DFT results

With r2SCAN meta-GGA, we obtain for a film of crystalline TaVC₂ on a-HfO₂, with 4.5 O/nm² at the interface (remark: a learned potential made the glass) a work function of the parted electrode of 5.168 eV.